formula & symmetry & method & result \\
\hline
Ba$_4$GeAs$_4$ & P$\bar{4}$3n, cubic & r²SCAN+rVV10 & band center ε_4s − E$_{VBM}$ of occupied As states -9.40 eV; As 4p PDOS per atom integrated over occupied states 4.5; band center ε_4p − E$_{VBM}$ of occupied As states -1.25 eV \\
TiTaS$_4$ & C2/m, monoclinic & r²SCAN+rVV10 & titanium 3d density of states at the Fermi energy per eV per titanium atom 0.83; tantalum 5d density of states at the Fermi energy per eV per tantalum atom 0.77; sulfur 3p density of states at the Fermi energy per eV per sulfur atom 0.13 \\
TaGa3 & Imm2 & r2SCAN & average interband ε₂ between 800 and 2500 nm 18 \\
NaH$_2$AsO$_4$·H$_2$O & P2$_1$/m, monoclinic & r²SCAN+rVV10 shifted to the HSE06 gap & direct absorption edge (α = 1 μm⁻¹) 6.43 eV; calculated excess of the optical onset over the energy gap 0.31 eV; direct absorption edge (α = 10 μm⁻¹) 7.15 eV; direct-transition absorption coefficient α(589 nm) 0.00 per μm; ideal solar conversion efficiency of a 0.5 micron thick PV cell without phonon-assisted absorption 0.0 % \\
MoPt$_{14}$Zn & P4/mmm, tetragonal & r2SCAN & ħω_p (intraband, unscreened) 4.41 eV; minimum unscreened plasma energy over polarizations 3.50 eV; Q$_{LSP}$ (−ε′/ε″) at 633 nm 0.79; absorptance averaged over the solar spectrum in the opaque limit 24 %; VLT (10 nm film) 14 %; spectral width of the indefinite-permittivity range 0.00 eV \\
C$_6$H$_{12}$N$_2$O$_8$ & P2$_1$/c, monoclinic & r²SCAN+rVV10 shifted to the HSE06 gap & direct absorption edge (α = 1 μm⁻¹) 5.65 eV; calculated excess of the optical onset over the energy gap 0.08 eV; direct absorption edge (α = 10 μm⁻¹) 6.92 eV; direct-transition absorption coefficient α(589 nm) 0.00 per μm; ideal solar conversion efficiency of a 0.5 micron thick PV cell without phonon-assisted absorption 0.0 % \\
BaCr$_4$Sb$_2$O$_{12}$ & I4/m, tetragonal & r²SCAN+U & ab-plane hole mass 7.7 m_0 \\
ZrNi$_9$Sb$_2$ & P4/mmm, tetragonal & r2SCAN & ε″ (interband, 3 eV) 16; ε″ (interband, 5 eV) 7.8 \\
CsAcMgTe$_3$ & P2$_1$/m, monoclinic & r²SCAN+rVV10 & size of the Mg NMR quadrupolar coupling C$_Q$ 3.58 MHz; highest ν$_{NQR}$(Mg) 1.01 MHz; principal component of the electric field gradient at the actinium site 10.5 ×10²¹ V/m²; electric field gradient asymmetry η at the actinium nucleus 0.22 \\
La$_8$Cu$_3$O$_{16}$ & P1, triclinic & r2SCAN & electron mass 3° off the c-axis 1.6 m_0; electron effective mass m$_e$* (28° off the b-axis) 2.2 m_0; m$_e$* (10° from a*) 13 m_0 \\
K$_4$SnSe$_4$ & Pnma, orthorhombic & r²SCAN + SOC & valence-band spin splitting 0.00 meV; VB spin-splitting coefficient α 0.00 eV Å; conduction band spin-splitting energy 0.00 meV; spin-splitting parameter α of the conduction band 0.00 eV Å \\
monoclinic SnInMnCl5 & C2/c, no. 15 & r²SCAN+U+rVV10 & hole eff. mass (15° from c) 1.3 m_0; hole effective mass along the b axis 4.3 m_0; hole effective mass m$_h$* at 15° from the (100) normal 6.6 m_0 \\
YNi3Al2 & P6/mmm & r2SCAN & ratio of bulk modulus to shear modulus 1.90; speed of sound (longitudinal) 6.22 km/s; shear wave velocity 3.45 km/s; average sound velocity 3.85 km/s; Debye temp. 467 K; lower limit of lattice thermal conductivity 1.2 W m⁻¹ K⁻¹ \\
AgMnO$_2$ & Cmcm, orthorhombic & r²SCAN+U & ΔH$_f$ -1.40 eV per atom \\
Ca3Ni2 & R-3 & r2SCAN & ΔH$_f$ -0.02 eV per atom \\
CoV$_3$Sb$_2$(PO$_4$)$_6$ & P1, triclinic & HSE06 & calculated minimum direct band gap 1.51 eV; calculated electronic band gap E$_g$ with SOC included 1.48 eV \\